Within ωB97X-D3(BJ), the transition state of the gas-phase reaction Al(CH3)3 + SiH3OH → Al(OSiH3)(CH3)2 + CH4 (singlet path; second reactant: a molecular model of a lone silanol, in its smallest model; surface modeled: silica) is found to have a Al-C distance (breaking bond) of 2.11 Å, a Al-C Mayer bond order (breaking bond) of 0.71, a H-O distance (breaking bond) of 1.14 Å, a H-O Mayer bond order (breaking bond) of 0.51, a Al-O distance (forming bond) of 1.91 Å and a Al-O Mayer bond order (forming bond) of 0.54. Within PBE0-D3(BJ), gaseous Al(C2H5)I2 is found to have a Al-C distance (centre to ligand) of 1.945 Å, a Al-I distance (centre to ligand) of 2.472 Å, an intrinsic atomic orbital charge on the central Al of 0.70 e and a Bader charge on the central Al of 2.18 e. Within ωB97X-D3(BJ), the AlH(CH3)2···SiCl2 reactant complex on the gas-phase insertion pathway to AlH(SiCl2CH3)(CH3) (multiplicity: singlet) is found to have a Al-C distance (bond that the reaction breaks) of 1.94 Å, a Al-C Mayer bond order (bond that the reaction breaks) of 1.12, a Al-Si distance (bond that the reaction forms) of 2.90 Å, a Al-Si Mayer bond order (bond that the reaction forms) of 0.19, a Si-C distance (bond that the reaction forms) of 4.08 Å and a Si-C Mayer bond order (bond that the reaction forms) of 0.00. gaseous AlMe2(iBu) (name: isobutyldimethylaluminium) was studied in ωB97X-D3(BJ), where its Al-C distance (center to ligand) equals 1.962 Å and its C-Al-C angle equals 120 degrees.